Calculated properties

r2SCAN shifted to the HSE06 gap run on trigonal K2TeO3 (space group No. 147) finished: energy at which direct absorption first reaches 1 per micrometre = 4.98 eV, computed onset–gap separation (E_onset − E_gap) = 0.22 eV, energy at which direct absorption first reaches 10 per micrometre = 5.15 eV, direct optical absorption coefficient α at λ = 589 nm = 0.00 per μm, ideal PCE at 0.5 μm absorber thickness (direct transitions only) = 0.0 %
r2SCAN+U shifted to the HSE06 gap run on Rb2Mn(SeO4)2·6H2O (space group P21/c) finished: energy at which direct absorption first reaches 1 per micrometre = 6.70 eV, computed onset–gap separation (E_onset − E_gap) = 2.49 eV, energy at which direct absorption first reaches 10 per micrometre = 7.25 eV, direct optical absorption coefficient α at λ = 589 nm = 0.00 per μm, ideal PCE at 0.5 μm absorber thickness (direct transitions only) = 0.0 %